{"formula": "InGaZnO4 (amorphous, quench rate = 3 K/ps)", "case": "Ga atom (bonded to 5 O at 1.80 to 2.15 Å), pristine, quenched model 2", "xc": "r²SCAN", "remark": "such values missed their lab check; a learned potential made the glass", "C_Q(⁷¹Ga) [MHz]": 13.5, "electric field gradient asymmetry parameter": 0.43}